{"formula": "Se-substitutional Fe in freestanding ML 2H-WSe₂", "xc": "rev-vdW-DF2", "remark": "a lower bound, as the guest's own compounds aren't counted; not checked against measurements", "E_form of the neutral defect, W-rich, Fe reference: bcc bulk [eV]": 3.36, "E_form of the neutral defect, Se-rich, Fe reference: bcc bulk [eV]": 4.10}
{"formula": "Te on S's site in free-standing monolayer 2H-WS2", "xc": "hybrid DFT (HSE06)", "remark": "not checked against measurements", "formation enthalpy of the neutral defect relative to solid Te and α-S [eV]": 1.28}
{"formula": "Mo-substitutional Ru in freestanding ML 2H-MoS₂", "xc": "rev-vdW-DF2", "remark": "not checked against measurements", "ΔH_f(q = 0) vs hcp Ru and bcc Mo [eV]": 2.93}